DFT results

DFT (r2SCAN) run on Ti₃Ta₁₈Nb₃Hg₅Cd in Cmm2, No. 35, (001) facet finished: surface energy = 0.85 J m⁻²
DFT (r2SCAN) run on Mo₂N (molybdenum nitride) in P6₃/mmc, No. 194, (202̄1) facet finished: surface energy = 2.93 J m⁻²
DFT (r2SCAN) run on antiperovskite Ca₃AuN, (100) facet finished: surface energy = 0.69 J m⁻²
r²SCAN+rVV10 run on LiGaSe₂ (lithium gallium selenide) in P4₁2₁2, No. 92, (100) facet finished: surface energy = 0.42 J m⁻²
DFT (r2SCAN) run on Pr4MgNi in F-43m, (111) surface, no spin finished: surface energy = 0.91 J m⁻²
DFT (r2SCAN) run on NaY₂S₃ (sodium yttrium sulfide) in Immm, No. 71, (011) facet finished: surface energy = 0.76 J m⁻²
DFT (r2SCAN) run on WPt₄ intermetallic in I4/m, No. 87, (121) facet finished: surface energy = 2.01 J m⁻²
r²SCAN+rVV10 run on CsDyZnSe₃ (cesium dysprosium zinc selenide) in Cmcm, No. 63, (011) facet finished: surface energy = 0.51 J m⁻²
DFT (r2SCAN) run on BaMgO₂ (barium magnesium oxide) in Cmcm, No. 63, (011) facet finished: surface energy = 0.91 J m⁻²
r²SCAN+rVV10 run on K3SbO in P3m1, (01-11) surface (remark: perhaps lowered by a distortion) finished: surface energy = 0.24 J m⁻²
DFT (r2SCAN) run on CoBe₁₂ intermetallic in I4/mmm, No. 139, (110) facet, without spin polarization finished: surface energy = 1.71 J m⁻²
DFT-PBEsol run on PtReN2 in P63/mmc, (20-21) surface finished: surface energy = 2.70 J m⁻²
DFT (r2SCAN) run on Li₄Zn₃S₅ (lithium zinc sulfide) in R3m, No. 160, (0001) facet (remark: may be polar) finished: surface energy = 0.51 J m⁻²
DFT (r2SCAN) run on Er2Pt2O7 in Fd-3m, (110) surface finished: surface energy = 2.42 J m⁻²
DFT (r2SCAN) run on NbP (niobium phosphide) in P6₃/mmc, No. 194, (202̄3) facet finished: surface energy = 1.18 J m⁻²
r²SCAN+rVV10 run on K₂Ba₆Ge₄Te₅ in C2, No. 5, (100) facet finished: surface energy = 0.46 J m⁻²
DFT (r2SCAN) run on In₂AsP in I4̄2d, No. 122, (110) facet finished: surface energy = 0.64 J m⁻²
DFT-PBEsol run on Zr₂InC MAX phase in P6₃/mmc, No. 194, (101̄1) facet finished: surface energy = 1.99 J m⁻²
DFT (r2SCAN) run on Ta₃Au intermetallic in P4mm, No. 99, (001) facet finished: surface energy = 1.73 J m⁻²
DFT (r2SCAN) run on CeThO₄ (cerium thorium oxide) in P3̄m1, No. 164, (101̄4) facet finished: surface energy = 0.93 J m⁻²
DFT (r2SCAN) run on W₂Co intermetallic in P4₂/mnm, No. 136, (100) facet finished: surface energy = 3.45 J m⁻²
DFT (r2SCAN) run on Cs₄TeO₅ in I4, No. 79, (112) facet finished: surface energy = 0.29 J m⁻²
DFT (r2SCAN) run on RhPt₆Ge (rhodium platinum germanide) in I4̄2m, No. 121, (213) facet finished: surface energy = 1.65 J m⁻²
r²SCAN+rVV10 run on Sr₂CaF₆ (strontium calcium fluoride) in P3₁12, No. 151, (21̄1̄2) facet finished: surface energy = 0.65 J m⁻²
DFT (r2SCAN) run on Na4Al3HSi3O14 in Cc, (021) surface finished: surface energy = 1.10 J m⁻²
DFT (r2SCAN) run on PtGe₂O₆ in Pbcn, No. 60, (010) facet finished: surface energy = 1.57 J m⁻²
DFT (r2SCAN) run on BaPd4AlSi2 in P4/mmm, (102) surface finished: surface energy = 0.93 J m⁻²
DFT (r2SCAN) run on BaScGe in I4/mmm, (001) surface finished: surface energy = 0.21 J m⁻²
r²SCAN+rVV10 run on BaAg₂GeS₄ in I4̄2m, No. 121, (100) facet finished: surface energy = 0.50 J m⁻²
DFT (r2SCAN) run on Mn₅NiPd₂₀I₂ (manganese nickel palladium iodide) in P4mm, No. 99, (001) facet finished: surface energy = 0.07 J m⁻²
r²SCAN+rVV10 run on HgZn₆BeTe₈ (mercury zinc beryllium telluride) in P4̄2m, No. 111, (103) facet finished: surface energy = 0.56 J m⁻²
DFT (r2SCAN) run on La₃NdNi₄ intermetallic in P3m1, No. 156, (0001) facet finished: surface energy = 0.44 J m⁻²